PBEsol+DMFT gives Mn substituting for Al in AlCTi₂ MAX phase (space group P6₃/mmc) (x_Mn = 25%) a largest local d moment surviving at long times in the paramagnet of 3.445 μB and a largest unscreened (instantaneous) d-shell local moment of 3.629 μB.